Computed values

- thermal Ru ALD on Ru(10-11) using Ru(C6H6)(chd) followed by H2, doses: 10 Pa for 2 s then 100 Pa for 10 s, with 5 s purges, chd: 1,3-cyclohexadiene: a mean-field microkinetic model on r²SCAN+rVV10//rev-vdW-DF2 (worse than guessing on published processes) (remark: this model missed its lab check; the model has no sink for the precursor's carbon, so any that stays limits growth; no growth of Ru; that may be false, as this functional puts deposition too far uphill) net Ru growth per cycle (100 °C) 0.13 atoms/nm²